First-principles data

Calculations on the solute element Co at the (111)-oriented free surface of Pt (platinum) in Fm-3m, cubic (Co adatom attached to the close-packed B-type step (triangular microfacet) of unreconstructed vicinal (332), terrace width 12.8 Å, one Co per 8.3 Å of step) with LDA on rescaled PBEsol geometries yield a local magnetic moment on Co of 2.0 Bohr magnetons.
With GGA-PBEsol, we obtain for the solute Co on the (0001) surface of Ru in P63/mmc (unreconstructed, with the A step (close-packed, with a square microfacet), on the vicinal (01-19) surface with terraces 10.5 Å wide on average, between A and B steps in turn, one Co per 8.1 Å of step, with Co attached to the step as an adatom) a local magnetic moment on Co of 1.5 Bohr magnetons.